{"formula": "monoclinic zirconium oxide", "sg": "P2₁/c, no. 14", "case": "Fe(Zr), charge 0, spin 2, about C1 symmetry, nucleus: Zr with 7 O at 2.04 to 2.27 Å, 3.15 Å from the atom with the most spin", "xc": "HSE06", "remark": "hardly checked against measurements for such a metal; the ground state is unsure; the isotropic part lacks core polarization", "⁹¹Zr anisotropic hyperfine coupling constant b (A∥ = a + 2b) [MHz]": -0.66}